With r2SCAN+rVV10, we obtain for rhombohedral NO2(10-14) (#148) (remark: perhaps lowered by a distortion) a specific surface energy of 0.21 J m⁻².
Calculations on trigonal NbVS3 (#149) with r2SCAN+rVV10 yield an atomic volume of 17.3 A^3/atom.
With DFT (r2SCAN), we obtain for Cr2Nb3N6 (P63/mcm) a ρ of 6.71 g/cm^3, a decomposition energy ΔEd (compound minus competing phases) of 105 meV per atom, an atomization energy per atom of 5.98 eV per atom and a Fermi-level density of states of 0.23 per eV per atom.
Calculations on AuAl2TiS5 (Pm) with r2SCAN+rVV10 yield an atomic volume of 19.2 A^3/atom.
Calculations on NiCr3O6 (R3) with r2SCAN+U yield an atomic volume of 9.6 A^3/atom.
Calculations on cubic Sr12Pb4Po3Te13 (#229) with an optimally tuned hybrid (PBE-based) yield a tuned percentage of short-range HF exchange of 33.8 % and a quadratic spread of the Wannier function used to tune the functional of 4.77 Å².
Calculations on rhombohedral Co4Zn (#166) with DFT (r2SCAN) (remark: the magnetic order is undecided) yield a site magnetic moment (max.) of 1.93 Bohr magnetons, a magnetization of 0.00 T, an absolute DOS spin polarization at EF of 0.00 % and an energetic preference for ferromagnetism over the lowest-lying alternative ordering of -2 meV per magnetic atom.
With hybrid DFT (HSE06), we obtain for Cu4PdO5 (C2/c) a calculated band-gap energy of 2.82 eV.